DFT results

- atomic F adsorbed on bare zinc-blende ZnS(110), coverage 0.82 per nm²: RPBE-D3//r2SCAN+rVV10 (remark: the same calculation in r2SCAN+rVV10 missed its lab check; a bond of the surface opens) adsorption energy (negative if bound) -2.57 eV, binding energy relative to ½ F$_{2}$ (negative = more stable than ½ F$_{2}$) -1.59 eV
- a single Mo adatom on Ru(0001) with a quarter monolayer of N: r2SCAN+rVV10 (remark: not checked against measurements; the slab's magnetism may be an artefact; the added element's arrangement is assumed) lowest hopping diffusion barrier 0.620 eV
- Ru adatom on a free-standing 1H-MoSe$_{2}$ monolayer containing a single top-layer Se vacancy: rev-vdW-DF2 on r2SCAN+rVV10 geometries (remark: not checked against measurements; from below, a trap on the path costs more to leave; assumes that the spin changes freely) crossing barrier from the upper face to the lower face, with the landed adatom as initial state 2.61 eV, through-layer migration barrier for an atom landing on the lower face, relative to its landing site 0.35 eV
- the first transition state in the aqueous cleavage of the Ge-F bond of [GeF4-F]⁻ by OH⁻, 3 further explicit waters, etchant at 1 mol/L, associative path; at this point: Ge-O forms and H transfer: ωB97M-V/SMD//B3LYP-D4 (remark: continuum solvation is poor at so high a charge) Wiberg bond order between the central Ge and the leaving F 0.61, IAO charge on the central Ge atom 1.96 e, IAO charge on the leaving F -0.58 e, WBI(Ge–O, forming) 0.03
- hydroxylated monoclinic HfO2(-111), with 2.3 terminal OH and 2.3 bridging OH per nm², surface Hf atom (bonded to 6 O, and to O of the adsorbate; 1.6 Å below the adsorbate-free surface's top heavy atom; one of 2 alike) beside the adsorbed product of the step O-H* + MoO2Cl2 → O-MoO2Cl* + HCl, coverage 0.76 per nm²: r2SCAN+rVV10 (remark: the product may have lower forms) minimum Hf–O bond length 2.02 angstrom, largest bonded Hf–O distance 2.23 angstrom, distance from surface Hf to the bonded O atom of the adsorbate 2.17 angstrom
- reaction H$_{2}$O* + Cl* → HCl* + OH* on the Mo(321) surface: rev-vdW-DF2 (remark: this method missed its lab check) barrier height from the separately adsorbed reactants 1.06 eV
- amorphous form of InGaZnO$_{4}$, O atom (of a hydroxyl; neighbours Zn at 2.04 Å (which has 3 O), Ga at 2.06 Å (5 O), Ga at 2.20 Å (5 O); H at 0.977 Å; 0.98 Å from the defect) at interstitial H (charge -1; as a hydroxyl; nearest metals Ga at 2.2 Å, Zn at 2.4 Å, Ga at 2.4 Å, In at 2.9 Å and Ga at 3.0 Å): HSE06 ΔSCF on r2SCAN geometries (remark: a learned potential made the glass; metals trap two of the electrons, and in HSE06 such forms are almost never as stable as charge +1; includes a lasting rearrangement of the glass; without the cell's charged background, about 0.2 eV higher per unit of positive charge) O 1s BE shift vs. mean O BE of the defect-free film 0.85 eV
- Si(111) terminated with one H per outermost Si atom, etch step (*Si)GeCl3 + Cl(g) → *Si• + GeCl4(g) (Cl• breaking the last Ge-Si back bond, from the Ge side), simulation cell with a 1.15 nm² cross-section parallel to the surface: r2SCAN+rVV10 (remark: without the halogen atom's spin-orbit coupling) zero-point vibrational energy correction to the adsorption energy before reaction 0.01 eV, ΔZPE of reaction (separated reactants → separated products) 0.02 eV
- CH$_{3}$O/t-MoSi$_{2}$(112), Si-terminated surface, 1.24 nm² of surface per periodic cell: r2SCAN+rVV10//rev-vdW-DF2 (remark: not checked against measurements) E$_{f}$/adsorbate (mean) at 0.8 per nm², gas references CH$_{4}$, H$_{2}$O and H$_{2}$ -0.34 eV, E$_{f}$/adsorbate (mean) at 2.4 per nm², gas references CH$_{4}$, H$_{2}$O and H$_{2}$ -0.28 eV, E$_{f}$/adsorbate (mean) at 4.8 per nm², gas references CH$_{4}$, H$_{2}$O and H$_{2}$ -0.23 eV
- Ta2NiSe5 [Cmcm], r2SCAN structure, axes a < b < c: r2SCAN + Boltzmann transport with a constant relaxation time (remark: this method missed its lab check on Hall coefficients for a constant mean free path; without dispersion, so weakly bound layers or chains may lie too far apart; the mean Hall coefficient's sign depends on the scattering that is assumed; so anisotropic that a polycrystal's value can lie far from the mean) weak-field ordinary Hall coefficient at 295 K with the magnetic field along the a axis -20.5 ×10⁻¹⁰ m³/C, initial slope dρ_H/dB of the ordinary Hall resistivity for B ∥ b at 295 K (negative if electron-like) 134 ×10⁻¹⁰ m³/C, normal Hall coefficient at 295 K in a weak magnetic field parallel to c (negative for n-type conduction) -59.5 ×10⁻¹⁰ m³/C, orientation-averaged normal Hall coefficient at 295 K (low field, negative for n-type conduction) 18.0 ×10⁻¹⁰ m³/C
- pre-reactive complex of RuOF$_{4}$ and NH$_{3}$ in their gas-phase addition to form Ru(NH$_{2}$)(OH)F$_{4}$, total electron spin 0: ωB97M-V//ωB97X-D3(BJ) (remark: not checked against measurements) ΔH(298 K) relative to separated reactants -86.7 kJ mol⁻¹
- (101) surface of α-cristobalite SiO$_{2}$ with 4.9 Q³ silanols/nm², band of the O-H stretch of weakly hydrogen-bonded OH bonded to Si (2 modes per cell) at the reacting site after the step O-H* + Si(nPr)Cl3 → O-Si(nPr)Cl2* + HCl, cell covering 1.6 square nanometres: PBEsol (remark: not checked against measurements; the product may have lower forms; rough, from few k-points) infrared band strength per cell, summed over the two in-plane axes 1100 km/mol